InAlP2 (P-4m2), P vacancy, in the growth that favours it most by r2SCAN with HSE06 band edges -> formation energy with Fermi level at valence band top (charge -3) 9.10 eV
BeSnAsP (I212121, #24), self-localized electron by r2SCAN (remark: no self-trapped carrier was found) -> trapping energy 0.00 eV